DFT results

tetragonal In$_2$MgSe$_4$ (space group No. 111)
functional: MS2
computed VBM–CBM gap: 1.57 eV

tetragonal AuPd$_3$ (space group No. 139)
functional: HSE06
V/N: 15.6 Å3/atom

monoclinic W$_2$OF$_8$ (space group No. 12)
functional: rVV10
enthalpy of formation: -2.56 eV/atom

tetragonal PdIr$_2$Y$_3$ (space group No. 123)
functional: MACE-MPA-0 (machine-learned potential)
isotropic shear modulus μ (Hill approximation): 34.12 GPa
modulus of elasticity (Hill average): 92.90 GPa
c$_{11}$: 145.9 GPa
c$_{12}$: 98.79 GPa
c$_{13}$: 92.87 GPa
c$_{33}$: 145.9 GPa

AgIn2AsS2 (space group I-4m2), at 4 GPa
functional: HSE06
lowest ω$_{opt}$(Γ) (< 0 if imaginary): 35.11 cm^-1

Hf3V2In (space group Cmmm)
functional: PBEsol+DMFT
largest screened d-shell local moment in the paramagnetic phase: 1.891 μB
instantaneous d-shell moment (maximum over sites): 2.510 μB

rutile TiO$_2$ (space group No. 136), at 2.5 GPa
functional: MS-PBEl
computed minimum vertical band gap: 2.190 eV
observed: TiO2 (rutile, P42/mnm) at ambient pressure: smallest direct gap = 3.2 eV

SrPdAs (space group P63/mmc)
functional: r2SCAN+SOC
enthalpy of formation: -1.09 eV/atom

monoclinic HgTi$_2$I$_3$Br (space group No. 8)
functional: r2SCAN
theoretical density: 5.379 g/cm³
mean nearest-neighbour (NN) spacing: 2.876 Å
lattice parameter a: 19.51 Å
cell parameter along the b axis: 3.670 Å
unit-cell edge length c: 6.545 Å
angle between the a and c axes of the conventional cell: 94.29 deg

Nb2MoZn (space group P4/mmm)
functional: r2SCAN-L
N(E) within ~0.2 eV of E$_F$: 0.508 states/eV per atom

PdNiP (space group P-62m)
functional: rVV10
N(E) within ~0.4 eV of E$_F$: 0.586 states/eV per atom

monoclinic Al$_4$N$_3$P (space group No. 8), +1.5% shear strain between [010] and [100]
functional: r2SCAN
remark: without LO-TO splitting
maximum zone-center phonon frequency (no LO-TO splitting): 661 cm^-1